Computed values

| compound | symmetry | case | method | remark | result |
|---|---|---|---|---|---|
| 4H-silicon carbide | - | mercury at the silicon position (HgSi), 4H host, spin-1 center with charge 0 at the hexagonal silicon site, roughly Cs symmetric | DFT-HSE06 | - | total spin-up minus spin-down population of the C atoms 1.69 electrons; total spin-up minus spin-down population of the Hg atoms 0.21 electrons; total spin-up minus spin-down population of the Si atoms 0.10 electrons |
| C | Fd-3m | Ge on C's site next to N on C's site, charge 0, spin 1/2, about Cs symmetry | PBEsol on HSE06 geometries | - | total spin-up minus spin-down population of the C atoms 0.81 electrons; total spin-up minus spin-down population of the Ge atoms 0.00 electrons; total spin-up minus spin-down population of the N atoms 0.18 electrons |
| baddeleyite (zirconia) | - | scandium–carbon defect pair (ScZr–CO), defect charge +1, spin quantum number 1, O lattice site coordinated to 3 Zr, ⟨d⟩ = 2.09 Å, point symmetry approx. C1 | PBEsol on HSE06 geometries | - | total spin-up minus spin-down population of the C atoms 1.08 electrons; total spin-up minus spin-down population of the O atoms 0.56 electrons; total spin-up minus spin-down population of the Sc atoms 0.09 electrons; total spin-up minus spin-down population of the Zr atoms 0.27 electrons |
| HfZrO4 | Pc | C on O's site next to Mg on Hf's site, polar orthorhombic phase, Hf and Zr in alternate (001) planes, charge -1, spin 1/2, on the O site with 2 Hf and 1 Zr at a mean 2.11 Å, about C1 symmetry | PBEsol on HSE06 geometries | - | total spin-up minus spin-down population of the C atoms 0.56 electrons; total spin-up minus spin-down population of the Hf atoms 0.07 electrons; total spin-up minus spin-down population of the Mg atoms 0.01 electrons; total spin-up minus spin-down population of the O atoms 0.28 electrons; total spin-up minus spin-down population of the Zr atoms 0.08 electrons |
| diamond-cubic germanium | Fd-3m | nitrogen–carbon defect pair (NGe–CGe), in the -2 charge state with spin 1/2, roughly C1 point symmetry, at the measured lattice | PBEsol on HSE06 geometries | probably depends on the cell's size | total spin-up minus spin-down population of the C atoms 0.00 electrons; total spin-up minus spin-down population of the Ge atoms 1.00 electrons; total spin-up minus spin-down population of the N atoms 0.00 electrons |